DFT results

Task: estimate the r2SCAN+rVV10 result for SnGeCSi₅ [Cm, No. 8].
Answer: density of states within about 0.4 eV of the Fermi level 0.124 states/eV per atom

Q: What does vdW-DF-cx give for Zr₂TiN₃ [Immm, No. 71]?
A: The density of states within about 0.4 eV of the Fermi level is 0.401 states/eV per atom.

Q: What does PBE give for Hf on the Zr site (HfZr) in ZrTi₂N₃ [P-3m1, No. 164] (1 out of 4)?
A: The density of states within about 0.4 eV of the Fermi level is 0.389 states/eV per atom.

Task: estimate the PBE result for TaWMo [P3m1, No. 156].
Answer: density of states within about 0.4 eV of the Fermi level 0.502 states/eV per atom

Q: What does r2SCAN give for Hf2TiCN2 [P3m1]?
A: The density of states within about 0.4 eV of the Fermi level is 0.290 states/eV per atom.

Q: What does LDA give for ordered Sn₀.₁₂₅Ge₀.₇₅Si₀.₁₂₅ [P3m1, No. 156]?
A: The density of states within about 0.4 eV of the Fermi level is 0.089 states/eV per atom.

Task: estimate the r2SCAN+rVV10 result for a neutral Se-on-Mo antisite (SeMo) in TaMoS₂Se₂ [P3m1, No. 156] (24 atoms/cell).
Answer: density of states within about 0.4 eV of the Fermi level 0.474 states/eV per atom

Q: What does PBE give for Hf on the Ti site (HfTi) (site 1 of 2) in Ti₂TaNbRu₄ [P4/mmm, No. 123] (with 12.5% hafnium)?
A: The density of states within about 0.4 eV of the Fermi level is 0.812 states/eV per atom.

Q: What does r2SCAN give for Hf on the Zr site (HfZr) (site 1 of 3) in Zr₅TiN₆ [Pmmm, No. 47] (1 out of 10)?
A: The density of states within about 0.4 eV of the Fermi level is 0.346 states/eV per atom.

Task: estimate the PBE+SOC result for Ta₂CrV₂N₅ [P3m1, No. 156].
Answer: density of states within about 0.4 eV of the Fermi level 0.287 states/eV per atom

Task: estimate the LDA result for Sb on the Si site (SbSi) (site 3 of 4) in LaTi₃Si₄ [Pm, No. 6] (with 6.25% antimony).
Answer: density of states within about 0.4 eV of the Fermi level 0.604 states/eV per atom

Task: estimate the PBE result for Bi substituting for Se in PdSe2 [Pa-3] (1 in 16).
Answer: density of states within about 0.4 eV of the Fermi level 0.552 states/eV per atom

Task: estimate the r2SCAN result for RhAl₂ [Fm-3m, No. 225].
Answer: density of states within about 0.4 eV of the Fermi level 0.397 states/eV per atom

Task: estimate the AM05 result for W substituting for Zr in Zr2CSe [R-3m] (1 in 14).
Answer: density of states within about 0.4 eV of the Fermi level 0.350 states/eV per atom

Q: What does GFN1-xTB (tight binding) give for As substituting for S in a sheet of PtSSe (12.5% As)?
A: The density of states within about 0.4 eV of the Fermi level is 0.232 states/eV per atom.

Task: estimate the PBEsol result for Cd on the Mg site (CdMg) in MgW [Cmmm, No. 65] (-1% (010) epitaxial strain, dopant fraction 1/18).
Answer: density of states within about 0.4 eV of the Fermi level 0.571 states/eV per atom